Computed values

hybrid DFT (HSE06) gives the (11-20) ZnAlPS surface [R3m, no. 160] (t_film = 17.2 Å) an ionization energy of 6.33 eV. DFT (LDA) gives a two-dimensional crystal of Cu2SnBr6 [R-3, no. 148] (2-layer stack) an ionization energy of 6.10 eV. HSE12s gives a (1 1 0)-oriented surface of CoCrO4 (cobalt(II) chromate) [Cmcm, no. 63] (t_film = 13.4 Å) (remark: doubtful: this k-mesh is coarse for a metal) an ionization energy of 6.76 eV. BLYP gives the (11-20) CsCaSbCl6 surface [P312, no. 149] (t_film = 10.5 Å) an ionization energy of 6.57 eV. r2SCAN+rVV10 predicts that a two-dimensional crystal of Zr2Se3Te [Cc, no. 9] (2-layer stack) has an ionization energy of 5.50 eV. hybrid DFT (HSE06) predicts that a (0 1 0)-oriented surface of GeO2 (germania) [Pna2_1, no. 33] (t_film = 10.8 Å) has an ionization energy of 9.15 eV. hybrid DFT (HSE06) predicts that the (010) surface of SiSn [Pnnm] (12.7 Å film, hydrogen-capped) has an ionization energy of 4.75 eV. HISS gives a (110) film of Rb2TeO2F4 (about 10 Å thick ({10-10} on the underlying hexagonal axes), with Tl for the outermost Rb) an ionization energy of 7.77 eV. hybrid DFT (HSE06) predicts that the (0 1 0) Cs2PdBi2 surface [Cmcm, no. 63] (t_film = 22.7 Å) has an ionization energy of 2.61 eV. hybrid DFT (HSE06) gives the (10-10) LiF2H surface [R-3m, no. 166] (t_film = 5.2 Å) an ionization energy of 10.10 eV. DFT-PBEsol gives the (11-20) surface of CdHg2ZnS4 [P3m1] (8.1 Å film) an ionization energy of 5.86 eV. HSEsol gives the (001) surface of celestine (SrSO4) [Pnma] (3.4 Å film) an ionization energy of 7.97 eV. r2SCAN+rVV10 predicts that a two-dimensional crystal of InSnCrF6 [P3, no. 143] (number of layers: 1) (remark: doubtful) has an ionization energy of 7.93 eV. r2SCAN+rVV10 predicts that the (0 1 0) ZnVO3 surface [Cmcm, no. 63] (t_film = 10.2 Å) has an ionization energy of 5.64 eV. hybrid DFT (HSE06) predicts that the (1 0 0) Ga4AlP4As surface [I-4m2, no. 119] (t_film = 5.8 Å) has an ionization energy of 5.73 eV. HISS gives a two-dimensional crystal of Hf4ZrS4Se6 [Cm, no. 8] (2-layer stack) an ionization energy of 6.70 eV. hybrid DFT (HSE06) predicts that the (11-20) SnGe4S2Se3 surface [R3m, no. 160] (t_film = 7.8 Å) (remark: doubtful: the cells may differ in a second way, such as a distortion that only some of them made, so their differences needn't come from the stated change) has an ionization energy of 5.13 eV. DFT-PBEsol predicts that the (001) surface of PbTe2 [Pnnm] (9.5 Å film) has an ionization energy of 4.44 eV. HSE06+D3(BJ) gives a two-dimensional crystal of W2Mo3S5Se5 [Cm, no. 8] (number of layers: 1) (remark: doubtful) an ionization energy of 5.97 eV. HLE17 predicts that a two-dimensional crystal of Bi2Se2Te [R3m, no. 160] (2-layer stack) (remark: doubtful) has an ionization energy of 6.20 eV. HISS predicts that the (11-20) SrHOI surface [P6_3mc, no. 186] (t_film = 6.3 Å) has an ionization energy of 6.84 eV. rMS-RPBEl predicts that a (001) film of KNaZnSe2 (about 8 Å thick (on the ordered crystal's own axes), with S for the outermost Se) has an ionization energy of 4.49 eV. hybrid DFT (HSE06) gives the (0 1 0) Ca2LaTaO6 surface [C2/m, no. 12] (t_film = 8.8 Å) (remark: doubtful: the cells may differ in a second way, such as a distortion that only some of them made, so their differences needn't come from the stated change) an ionization energy of 6.95 eV. DFT (r2SCAN) gives the (1 1 0) Li2CaI4 surface [C2/m, no. 12] (t_film = 4.3 Å) an ionization energy of 6.63 eV.